bare Co(0001), surface Co atom (bonded to 9 Co, and to Si and I of the adsorbate; 0.1 Å above the adsorbate-free surface's top heavy atom; one of 2 alike) beside reacted SiI4 (split into Si (on Co) and 4 × I (on Co)), coverage 1.19 per nm²; r2SCAN ΔSCF on r2SCAN+rVV10 geometries (remark: its lab check passed, but had no case like this; other products may be lower; about the mean of a spin-split line); Co 2p3/2 relative binding energy (substrate line set to zero): -0.12 eV; Co 2p3/2 initial-state shift vs. the substrate line: -0.15 eV; Co 2p3/2 final-state shift vs. the substrate line: 0.03 eV